HfNbNO3 [P21], (100) surface, 5.0 Å film / r2SCAN meta-GGA / mean distance to the nearest neighbour 1.947 Å / distance between the film's outermost nuclei 4.239 Å / shortest distance between two atoms 1.843 Å
monoclinic Cr3Te4, (0 0 1) facet, slab thickness = 18.4 Å / DFT (PBE) / mean distance to the nearest neighbour 2.700 Å / distance between the film's outermost nuclei 17.60 Å / shortest distance between two atoms 2.577 Å
PtSn4 [Ccce], (1 1 0) facet, slab thickness = 11.2 Å / DFT (PBEsol) / mean distance to the nearest neighbour 2.711 Å / distance between the film's outermost nuclei 10.31 Å / shortest distance between two atoms 2.678 Å
PdNiSi4 [R-3m], (11-20) facet, slab thickness = 5.9 Å / DFT (PBEsol) / mean distance to the nearest neighbour 2.350 Å / distance between the film's outermost nuclei 4.190 Å / shortest distance between two atoms 2.296 Å
Mg3Sn, (0001) film, thickness ≈ 10 Å, Cd substituted for the outermost Mg / DFT-LDA / mean distance to the nearest neighbour 3.066 Å / height between the outermost atoms 7.722 Å / distance from a replaced site to the nearest atom of the rest of the film 3.098 Å
TiPtSi2 [Pmn21], (1 0 0) facet, slab thickness = 8.1 Å / DFT (PBE) / mean distance to the nearest neighbour 2.515 Å / distance between the film's outermost nuclei 6.278 Å / shortest distance between two atoms 2.464 Å
WMoC [P3m1], (11-20) facet, slab thickness = 7.6 Å / DFT (PBEsol) / mean distance to the nearest neighbour 2.060 Å / distance between the film's outermost nuclei 6.210 Å / shortest distance between two atoms 2.022 Å
Ti2VCN2 [P3m1], (11-20) surface, 4.4 Å film / DFT (PBEsol) / mean distance to the nearest neighbour 1.999 Å / distance between the film's outermost nuclei 3.052 Å / shortest distance between two atoms 1.930 Å
Ti2WGe6 [C222], (0 0 1) facet, slab thickness = 20.1 Å / DFT (PBEsol) / mean distance to the nearest neighbour 2.609 Å / distance between the film's outermost nuclei 18.05 Å / shortest distance between two atoms 2.561 Å
Nb2CTe [Imm2], (100) surface, 9.6 Å film / DFT (PBE) / mean distance to the nearest neighbour 2.315 Å / distance between the film's outermost nuclei 9.169 Å / shortest distance between two atoms 1.981 Å
Ni2PAs [C2/m], (0 1 0) facet, slab thickness = 5.2 Å / DFT (PBEsol) / mean distance to the nearest neighbour 2.224 Å / distance between the film's outermost nuclei 3.569 Å / shortest distance between two atoms 2.142 Å
ilmenite-type magnesium metagermanate [R-3], (11-20) facet, slab thickness = 5.0 Å / DFT (PBEsol) / mean distance to the nearest neighbour 1.863 Å / distance between the film's outermost nuclei 4.250 Å / shortest distance between two atoms 1.793 Å
CsI [Fm-3m], (110) surface, 5.4 Å film / DFT (PBEsol) / mean distance to the nearest neighbour 3.647 Å / distance between the film's outermost nuclei 2.562 Å / shortest distance between two atoms 3.647 Å
cadmium germanium nitride [R3m], (11-20) facet, slab thickness = 8.4 Å / DFT (PBE) / mean distance to the nearest neighbour 1.927 Å / distance between the film's outermost nuclei 7.589 Å / shortest distance between two atoms 1.761 Å
B2 ruthenium aluminide, (1 1 0) facet, slab thickness = 12.7 Å / DFT (PBE) / mean distance to the nearest neighbour 2.590 Å / distance between the film's outermost nuclei 10.58 Å / shortest distance between two atoms 2.580 Å
Ge3SSeTe [P3m1], (11-20) facet, slab thickness = 7.9 Å / DFT (PBEsol) / mean distance to the nearest neighbour 2.547 Å / distance between the film's outermost nuclei 6.476 Å / shortest distance between two atoms 2.438 Å